Computed values

1. iron silver germanide (Fe₅AgGe₂) (Pn3̄m), two widely spaced dopants: CHGNet 0.3.0 (machine-learned potential) pair interaction energy E_int (negative values indicate attraction) 1.073 eV
2. nickel platinum silicide (Ni₈PtSi₃) (P1), two widely spaced dopants: PET-OMAD-S (machine-learned potential) (remark: doubtful: the cells may differ in a second way, such as a distortion that only some of them made, so their differences needn't come from the stated change) pair interaction energy E_int (negative values indicate attraction) -0.057 eV